Within r²SCAN+rVV10, a neutral vacant arsenic site ($\mathrm{Va_{As}}$) (next to 2 Ni, 2 Pd and 3 Zr) in Zr$_3$PdNi$_3$As$_4$ [Pm, monoclinic] (33-atom cell, μ$_i$ = μ$_i$(pure element)) (remark: doubtful: it includes the strain energy of another functional's geometry) is found to have a formation energy E$_f$ of 3.3 eV.
Within WC, a neutral vacant antimony site ($\mathrm{Va_{Sb}}$) in K$_2$NaSbO$_4$ [I-4, tetragonal] (32-atom cell, μ$_i$ = μ$_i$(pure element)) (remark: doubtful: it includes the strain energy of another functional's geometry) is found to have a formation energy E$_f$ of 9.8 eV.
A neutral indium antisite on the gold site ($\mathrm{In_{Au}}$) (site 2 of 6) in Au$_{12}$AgIn$_3$ [Amm2, orthorhombic] (32-atom cell, μ$_i$ = μ$_i$(pure element)) was studied in PBEsol, where its formation energy E$_f$ equals -0.1 eV.
Within PBEsol, a neutral gallium antisite on the scandium site ($\mathrm{Ga_{Sc}}$) in Sc$_3$GaO [Pm-3m, cubic] (40-atom cell, μ$_i$ = μ$_i$(pure element)) is found to have a formation energy E$_f$ of 2.1 eV.
Within r²SCAN+D3(BJ), a neutral Sn vacancy (3-fold site) in Sn2O3 [C2/m] (30-atom cell, O-rich) is found to have a formation energy E$_f$ of -0.2 eV.
A neutral Al vacancy (site 3 of 3) in La2Au3GaAl4 [P-4m2] (30-atom cell, from the pure elements) was studied in PBEsol (remark: doubtful), where its formation energy E$_f$ equals 1.7 eV.
A neutral silver antisite on the copper site ($\mathrm{Ag_{Cu}}$) (site 1 of 2) in AgCu$_2$I$_4$ [I-4, tetragonal] (35-atom cell, μ$_i$ = μ$_i$(pure element)) was studied in vdW-DF2 (remark: doubtful: it includes the strain energy of another functional's geometry), where its formation energy E$_f$ equals 0.3 eV.
A neutral Mo vacancy in Ti3MoSi4 [Pmmm] (32-atom cell, from the pure elements) was studied in r²SCAN, where its formation energy E$_f$ equals 1.1 eV.
A neutral C vacancy (site 2 of 2) in Zr4C3O [Cmmm] (32-atom cell, from the pure elements) was studied in r²SCAN, where its formation energy E$_f$ equals 1.7 eV.
Within r²SCAN, a neutral fluorine interstitial defect ($\mathrm{F_{i}}$) in CdZnGeO$_4$ [Cm, monoclinic] (28-atom cell, μ$_i$ = μ$_i$(pure element)) is found to have a formation energy E$_f$ of -0.7 eV.
Within HSE06, a neutral yttrium antisite on the gallium site ($\mathrm{Y_{Ga}}$) in Y$_2$GaSi$_2$ [P4/mbm, tetragonal] (30-atom cell, μ$_i$ = μ$_i$(pure element)) (remark: doubtful: it includes the strain energy of another functional's geometry) is found to have a formation energy E$_f$ of 0.1 eV.
Within PBEsol, a neutral vacant nitrogen site ($\mathrm{Va_{N}}$) in Mo$_3$Co$_2$N [P4$_1$32, cubic] (24-atom cell, μ$_i$ = μ$_i$(pure element)) is found to have a formation energy E$_f$ of 2.3 eV.
Within r²SCAN, a neutral xenon interstitial defect ($\mathrm{Xe_{i}}$) in LiCa$_2$NSe [P4/mmm, tetragonal] (40-atom cell, μ$_i$ = μ$_i$(pure element)) (remark: doubtful: it includes the strain energy of another functional's geometry) is found to have a formation energy E$_f$ of 6.6 eV.
A neutral vacant nickel site ($\mathrm{Va_{Ni}}$) in Zr$_2$Pd$_3$NiAl$_2$ [P3m1, trigonal] (32-atom cell, μ$_i$ = μ$_i$(pure element)) was studied in LDA (remark: doubtful: it includes the strain energy of another functional's geometry), where its formation energy E$_f$ equals 2.1 eV.
A neutral gallium antisite on the phosphorus site ($\mathrm{Ga_{P}}$) (site 3 of 6) in In$_2$Ga$_2$P$_3$As [Pm, monoclinic] (32-atom cell, μ$_i$ = μ$_i$(pure element)) was studied in HSE06 (remark: doubtful: it includes the strain energy of another functional's geometry), where its formation energy E$_f$ equals 2.6 eV.
A neutral vacant zirconium site ($\mathrm{Va_{Zr}}$) in ZrIn$_2$Ga [I4/mmm, tetragonal] (36-atom cell, μ$_i$ = μ$_i$(pure element)) was studied in HSE06 (remark: doubtful: it includes the strain energy of another functional's geometry), where its formation energy E$_f$ equals 2.9 eV.